First-principles data

## Cu3Ag17 (space group P1)
DFT-r2SCAN results
mean Bader charge on copper atoms: 0.10 e
mean Bader charge on silver atoms: -0.02 e

## Ba12Ag6In (space group Im-3)
DFT-r2SCAN results
mean Bader charge on barium atoms: 0.88 e
mean Bader charge on silver atoms: -1.25 e
mean Bader charge on indium atoms: -2.26 e

## BaYAu2Ge2 (space group P-3m1)
DFT-r2SCAN results
mean Bader charge on barium atoms: 1.30 e
mean Bader charge on yttrium atoms: 1.81 e
mean Bader charge on gold atoms: -1.07 e
mean Bader charge on germanium atoms: -0.48 e

## BaSrCa2Au (space group P4/mmm)
DFT-r2SCAN results
mean Bader charge on barium atoms: 0.85 e
mean Bader charge on strontium atoms: 0.10 e
mean Bader charge on calcium atoms: 0.86 e
mean Bader charge on gold atoms: -2.66 e

## Ti2PdPt (space group Cmmm)
DFT-r2SCAN results
mean Bader charge on titanium atoms: 1.34 e
mean Bader charge on palladium atoms: -1.11 e
mean Bader charge on platinum atoms: -1.58 e

## Cu4HgF12 (space group Immm)
DFT-r2SCAN results
mean Bader charge on copper atoms: 1.64 e
mean Bader charge on mercury atoms: 1.36 e
mean Bader charge on fluorine atoms: -0.66 e

## Ba2YFeO5 (space group P21/c)
r2SCAN+U results
mean Bader charge on barium atoms: 1.55 e
mean Bader charge on yttrium atoms: 2.20 e
mean Bader charge on iron atoms: 1.72 e
mean Bader charge on oxygen atoms: -1.40 e

## La2MgIn2 (space group C2/m)
DFT-r2SCAN results
mean Bader charge on lanthanum atoms: 1.25 e
mean Bader charge on magnesium atoms: 1.24 e
mean Bader charge on indium atoms: -1.87 e

## BaAu2Sn4 (space group P42/mnm)
DFT-r2SCAN results
mean Bader charge on barium atoms: 1.33 e
mean Bader charge on gold atoms: -1.00 e
mean Bader charge on tin atoms: 0.17 e

## Cs3OsF7 (space group P4/mbm)
DFT-r2SCAN results
mean Bader charge on cesium atoms: 0.93 e
mean Bader charge on osmium atoms: 2.32 e
mean Bader charge on fluorine atoms: -0.73 e

## CuIrS2 (space group R-3m)
DFT-r2SCAN results
mean Bader charge on copper atoms: 0.40 e
mean Bader charge on iridium atoms: 0.62 e
mean Bader charge on sulfur atoms: -0.51 e

## Nd2Mn3Sb4S12 (space group P-1)
DFT-r2SCAN results
mean Bader charge on neodymium atoms: 1.95 e
mean Bader charge on manganese atoms: 1.27 e
mean Bader charge on antimony atoms: 1.29 e
mean Bader charge on sulfur atoms: -1.07 e